Computed values

tin germanide SnGe (No. 69), (001) biaxial strain, ε∥ = +3% by r2SCAN meta-GGA => density of states within about 0.4 eV of the Fermi energy 0.420 states/eV per atom
IrPtGeSi (110) (No. 26), t_film = 9.3 Å by DFT (PBEsol) => E_vac − EF 4.7 eV
Ga2NAs (11-20) (No. 160), t_film = 5.4 Å by DFT (PBEsol) => ionization energy 5.0 eV
6H-ZnS (No. 186), neutral native S interstitial (S_i), calculated in a cell of 36 atoms by PBE0@PBE => computed largest energy gap near the Fermi level 3.440 eV, computed HOMO-LUMO gap 3.440 eV [observed: undoped ZnS (6H, P63mc): band gap = 3.84 eV]